Simulation summary

initially clean W(110) after adsorption of 4.7 I atoms per nm², 0.85 nm² slab cell | r2SCAN+rVV10 (remark: from a provisional projection) | mean I-W ICOHP (added I bonded to 3 W) -1.89 eV | mean I-W bond order ICOBI (added I bonded to 3 W) 0.34